Simulation summary

When ordered ScSbSe₀.₂₅S₂.₇₅ (#1) (gap: HSE06, wavelength: 1310, height: 262) is calculated with r2SCAN with the gap of HSE06, with independent particles, the n_max at 1310 nm is 3.12.

When YSbSe3 (Pnma) is calculated with r2SCAN with the gap of HSE06, with independent particles, the n_max at 1310 nm is 3.58.

When Cu₃TaTe₄ (#215) is calculated with r2SCAN with the gap of HSE06, with independent particles, the n_max at 1310 nm is 3.05.

We ran r2SCAN with the gap of HSE06, with independent particles on Cu₃LiRe₆S₈Te₃ (#167) and found that its n_max at 1310 nm is 3.19.